PET-MAD-S 1.6 (machine-learned potential) predicts that IrBa2O4 in No. 139 (+1% biaxial strain in the (110) plane) (remark: without LO-TO splitting) has a top zone-centre optical mode of 554 cm⁻¹.
PBEsol gives GaNi4Ge3 in No. 229 (remark: without LO-TO splitting) a top zone-centre optical mode of 222 cm⁻¹.
SevenNet-l3i5 (machine-learned potential) predicts that In4Sb3P in Cm (+2% uniaxial strain along [001], other dimensions held) (remark: without LO-TO splitting) has a top zone-centre optical mode of 279 cm⁻¹.
PBEsol predicts that Pd3In in Pm-3m (-0.8% uniaxial strain along [110]) (remark: without LO-TO splitting) has a top zone-centre optical mode of 207 cm⁻¹.